Calculated properties

1. amorphous InGaZnO4, O atom (bonded to 1 In, 1 Ga and 2 Zn; to 1 In, 2 Ga and 1 Zn without the defect; 2.18 Å from the defect) at an O vacancy holding one H (charge +1; as H on metal; the missing O was bonded to 1 In, 1 Ga and 2 Zn; nearest metals Ga at 1.9 Å, Zn at 2.3 Å, Zn at 2.4 Å, In at 2.5 Å and Zn at 3.2 Å): LAK on r2SCAN geometries (remark: such values missed their lab check; a learned potential made the glass) ¹⁷O NMR quadrupolar coupling parameter C_Q 3.12 MHz